Simulation summary

r2SCAN molecular dynamics gives the Sb primary knock-on atom (PKA) in aluminum antimonide (AlSb) in F-43m, No. 216 (144-atom simulation box at 0 K, one trajectory at recoil energy 14.3 eV, 4 bonded Al neighbours, knock-on along [1 0.08 0.09] at 55° to the direction towards one of them, Al atom 4.9 Å forward along the recoil axis and 1.6 Å off it) a PKA displacement at t = 7.57 fs of 0.36 Å, a PKA displacement at t = 9.98 fs of 0.47 Å, a PKA displacement at t = 14.91 fs of 0.69 Å, a PKA displacement at t = 22.69 fs of 1.03 Å, a PKA displacement at t = 33.96 fs of 1.47 Å and a PKA displacement at t = 53.07 fs of 2.14 Å.